Calculated properties

When a (010)-oriented film of SiCO4 (≈8-Å-thick layer, indices in the ordered crystal's lattice basis) is calculated with rVV10, the calculated Eg^dir is 5.472 eV. We ran PBE on the (100) surface of TiAl2 in Cmmm (5.9 Å film) and found that its workfunction is 4.18 eV. We ran HSE06@PBE on rhombohedral Zn5Mg2O7 in No. 160 and found that its calculated maximum gap around the Fermi energy is 2.797 eV and its calculated energy gap between occupied and unoccupied states is 2.797 eV. When a sheet of Al2PCl in Pmn21 (1 layer) is calculated with RPBE+D3, the E_form is -0.60 eV/atom.